K3VF6 in C2/m
functional: r2SCAN+U
mean atoms-in-molecules (AIM) basin volume for K: 19.7 Å^3
mean atoms-in-molecules (AIM) basin volume for V: 7.7 Å^3
mean atoms-in-molecules (AIM) basin volume for F: 16.4 Å^3